- VUCuO6 (space group P21/c): DD-r2SCANH with spin-orbit coupling DD-r²SCANH Eg(min. direct) − Eg(fundamental) 0.00 eV
- SrCu2ThS4 (space group P2/m): DD-r2SCANH with spin-orbit coupling DD-r²SCANH Eg(min. direct) − Eg(fundamental) 0.09 eV
- GaCo3Ta3SiAs (space group C222): DD-r2SCANH with spin-orbit coupling DD-r²SCANH Eg(min. direct) − Eg(fundamental) 0.03 eV
- CuLuO2 (space group P63/mmc): DD-r2SCANH with spin-orbit coupling DD-r²SCANH Eg(min. direct) − Eg(fundamental) 0.18 eV
- MgPbBaTeO6 (space group F-43m): DD-r2SCANH with spin-orbit coupling DD-r²SCANH Eg(min. direct) − Eg(fundamental) 0.06 eV
- ScYS3 (space group Pnma): DD-r2SCANH with spin-orbit coupling DD-r²SCANH Eg(min. direct) − Eg(fundamental) 0.17 eV
- Al2BaAs2 (space group P21/c): DD-r2SCANH with spin-orbit coupling DD-r²SCANH Eg(min. direct) − Eg(fundamental) 0.15 eV
- BN2S2OF7 (space group P21/m): DD-r2SCANH DD-r²SCANH Eg(min. direct) − Eg(fundamental) 0.02 eV
- LaTaO4 (space group Pna21): DD-r2SCANH with spin-orbit coupling DD-r²SCANH Eg(min. direct) − Eg(fundamental) 0.00 eV
- W2AlCsO8 (space group Cmcm): DD-r2SCANH with spin-orbit coupling DD-r²SCANH Eg(min. direct) − Eg(fundamental) 0.11 eV
- SbAs3Se6 (space group P21/m): DD-r2SCANH with spin-orbit coupling DD-r²SCANH Eg(min. direct) − Eg(fundamental) 0.13 eV
- Li2NaAs (space group Fm-3m): DD-r2SCANH with spin-orbit coupling DD-r²SCANH Eg(min. direct) − Eg(fundamental) 0.76 eV
- CaB2O4 (space group Pbcn): DD-r2SCANH DD-r²SCANH Eg(min. direct) − Eg(fundamental) 0.11 eV
- Zn3MgO4 (space group P-43m): DD-r2SCANH with spin-orbit coupling DD-r²SCANH Eg(min. direct) − Eg(fundamental) 0.00 eV
- Al4Sb3As (space group P-43m): DD-r2SCANH with spin-orbit coupling DD-r²SCANH Eg(min. direct) − Eg(fundamental) 0.15 eV
- PbCl2-type SnCl2: DD-r2SCANH with spin-orbit coupling DD-r²SCANH Eg(min. direct) − Eg(fundamental) 0.25 eV
- Cd3Te2S (space group P3m1): DD-r2SCANH with spin-orbit coupling DD-r²SCANH Eg(min. direct) − Eg(fundamental) 0.00 eV
- delafossite ScAgO2: DD-r2SCANH with spin-orbit coupling DD-r²SCANH Eg(min. direct) − Eg(fundamental) 0.67 eV
- AgCuBeSiTe4 (space group I-4): DD-r2SCANH with spin-orbit coupling DD-r²SCANH Eg(min. direct) − Eg(fundamental) 0.25 eV
- HgTiO3 (space group P21/c): DD-r2SCANH with spin-orbit coupling DD-r²SCANH Eg(min. direct) − Eg(fundamental) 0.03 eV
- As6S5 (space group P1): DD-r2SCANH with spin-orbit coupling DD-r²SCANH Eg(min. direct) − Eg(fundamental) 0.12 eV
- BeGa2Te4 (space group I-4): DD-r2SCANH with spin-orbit coupling DD-r²SCANH Eg(min. direct) − Eg(fundamental) 0.31 eV
- NbCrInO7 (space group R-3): DD-r2SCANH with spin-orbit coupling DD-r²SCANH Eg(min. direct) − Eg(fundamental) 0.01 eV
- ZrZnNa2Se4 (space group Cm): DD-r2SCANH with spin-orbit coupling DD-r²SCANH Eg(min. direct) − Eg(fundamental) 0.00 eV